Zr₂Si (P4/nmm, no. 129) by LAK → theoretical Eg 0.0 eV [experimental value: Zr2Si (tetragonal, I4/mcm): band gap = 0 eV (metallic, no gap)]
CoIrAgCu (Pmm2) by GGA-PBEsol → D(E) averaged from about 0.2 eV below to about 0.2 eV above EF 1.136 states/eV per atom, average vF 2.763 10⁵ m/s, spin polarization near the Fermi level -50.89 %, Hill-averaged shear modulus GH 60.84 GPa, VRH-averaged elastic modulus E 165.8 GPa, maximum spin magnetic moment on a single atom 1.565 Bohr magnetons
CaPdMg₆ (P4/mmm, no. 123) by GGA-PBEsol → reflectance at 589 nm 75.83 %, refractive index n (λ = 589 nm) 1.220, extinction coefficient at 589 nm 3.908, refractive index n (λ = 193 nm) 0.332, extinction coefficient at 193 nm 1.236
ordered Cd₀.₆Zn₀.₄S (I-4m2, no. 119) by MS-PBEl → volume 23 Å^3/atom